Calculated properties

At the HSE06, with the vacuum from r²SCAN+rVV10 level, Ta2VO3(AsO4)3(10-1) surface (space group Cc, no. 9) shows a HSE06 electron affinity of the most stable surface of 6.42 eV.
At the DFT (r2SCAN) level, HfTiTc (space group I4mm) (no spin) shows a computed energy band gap of 0.0 eV.
According to an optimally tuned hybrid with spin-orbit coupling, Zn5S3F4 (space group C2221, no. 20) has a computed energy band gap of 4.6 eV.
According to DFT (r2SCAN), Mn3Nb7O14(001) surface (space group Cmcm, no. 63) has a surface energy σ of 1.0 J m-2.
At the DFT (r2SCAN) level, Os2Si3 (space group Pbcn, no. 60) shows an E_form of -0.4 eV atom⁻¹. In the lab, Os2Si3 (Pbcn) shows a formation enthalpy of -49.5 kcal/mol (298 K).
At the DFT (r2SCAN) level, FeSi16H12 (space group P-1, no. 2) shows a ρ of 1.67 g/cc, an energy relative to competing phases of 144 meV atom⁻¹ and a crystal binding energy relative to isolated atoms of 3.59 eV atom⁻¹.
At the DFT (r2SCAN) level, LuAl23B48 (space group P6/mmm, no. 191) shows a magnetic moment of 0.0 μB/atom.
According to a learned potential, on slabs that it relaxed and DFT didn't, ordered RbTe0.5Se1.5 (space group P213, no. 198) has a weighted surface energy ⟨γ⟩ from the Wulff construction (slabs optimised with an ML potential, not with DFT) of 0.19 J m-2, a relative area of the predominant {hkl} family on the equilibrium crystal shape (ECS), from MLIP-optimized slabs without DFT reoptimization of 59 %, a flatness of the equilibrium crystal shape from slabs relaxed with a machine-learning potential rather than DFT of 1, an elongation of the Wulff construction from slabs optimized with a machine learning interatomic potential but not with DFT of 1 and a sphericity Ψ of the Wulff construction from slabs optimized with a machine-learned interatomic potential and not with DFT of 0.93.
According to DFT-LDA, rock-salt MgSe(100) surface (space group Fm-3m, no. 225) has an ionization potential (IP) of 5.4 eV.
According to hybrid DFT (HSE06), tetragonal ZrO2 has a computed Eg^dir of 5.80 eV. Experiment gives ZrO2 (tetragonal, P42/nmc) a smallest direct gap of 5.87 eV (film, nanostructure, 5 nm layers in Al2O3 nanolaminate, Al2O3 absorption subtracted, optical transmission and reflection).
According to DFT (r2SCAN), Bi13O20 (space group I23) has an E_form of -1.2 eV atom⁻¹.
According to DFT (r2SCAN), YNiSi (space group P63/mmc, no. 194) has a modulus of elasticity in shear of 45 GPa and a Young's modulus E of 119 GPa.
At the DFT (PBEsol) level, Fe6Co3Sn7Ge2 (space group P6/mmm) shows a largest atom-resolved magnetic moment of 1.53 μ_B, a magnetic polarization J of 0.00 T, a magnitude of the spin polarisation of the Fermi-level density of states of 0.00 % and a magnetic energy difference ΔE = E_other − EFM (lowest-energy other order) of -9 meV per magnetic atom.
At the r²SCAN+rVV10 level, orthorhombic LiInSe2 shows a magnetic moment of 0.0 μB/atom.
At the r²SCAN+rVV10 level, Ba3(P2S6)S (space group P63) shows a bulk modulus B0 of 25 GPa.
According to DFT (r2SCAN), BiCuS2(11-20) surface (space group P3m1, no. 156) has a surface energy σ of 0.3 J m-2.